Within PBE, hcp Pt (space group P63/mmc) is found to have a mean Fermi speed of 3.439 10⁵ m/s. Within PW91, TiAl2 (space group Fm-3m) is found to have a mean Fermi speed of 4.082 10⁵ m/s. ordered Cd0.5Mg0.5 (space group No. 187) was studied in PW91 (remark: doubtful), where its mean Fermi speed equals 10.87 10⁵ m/s. Within PBE, Al3In (space group Pm-3m) (+1.5% biaxial strain in the (111) plane) (remark: doubtful) is found to have a mean Fermi speed of 11.73 10⁵ m/s and an E(ε) − E(0) of 1.652 meV/atom. MnTe (space group P63/mmc) (+6.75% shear strain between [11-20] and [0001]) was studied in WC, where its mean Fermi speed equals 3.304 10⁵ m/s and its maximum atom-resolved spin moment equals 3.774 μ_B. Experimentally, unstrained MnTe (NiAs type, P63/mmc) has an ordered moment of 5 μB (for Mn). rock-salt AgF (+2.4% axial strain along [001] at fixed cross-section) was studied in PBEsol, where its mean Fermi speed equals 2.277 10⁵ m/s. Within PBEsol, CrB-type CaSi (remark: doubtful) is found to have a mean Fermi speed of 3.426 10⁵ m/s. NiAs-type CrSb (space group P63/mmc) (no spin) was studied in LDA (remark: doubtful), where its mean Fermi speed equals 1.922 10⁵ m/s. CuAl2 (space group No. 139) was studied in LDA (remark: doubtful), where its mean Fermi speed equals 10.38 10⁵ m/s. WO2Cl (space group No. 123) ((001) in-plane biaxial strain of +0.8%) was studied in r²SCAN, where its mean Fermi speed equals 6.547 10⁵ m/s. CoPtSi2 (space group P4mm) was studied in WC, where its mean Fermi speed equals 3.544 10⁵ m/s. rock-salt SnP (space group No. 225) was studied in LDA (remark: doubtful), where its mean Fermi speed equals 14.31 10⁵ m/s. ordered Zr0.5Hf0.5N (space group No. 187) was studied in PBE (remark: doubtful), where its mean Fermi speed equals 4.742 10⁵ m/s. Within PBE, ZrCrCSi (space group No. 160) (under 6 GPa) is found to have a mean Fermi speed of 2.199 10⁵ m/s. B1 CdSe (uniaxial [111] strain of +1.2%) was studied in LDA (VWN), where its mean Fermi speed equals 4.336 10⁵ m/s. hcp Co was studied in LDA (remark: doubtful), where its mean Fermi speed equals 3.627 10⁵ m/s.